First-principles data

## Ta diffusion along the (10-13)[1-210] symmetric tilt grain boundary in hcp Ru
r2SCAN results
remark: this method missed its lab check
energy of substitutional Ta above the most favourable Ta configuration there: 0.00 eV
relative stability of the Ta_Ru–V_Ru pair (energy above the most stable Ta state there): 1.99 eV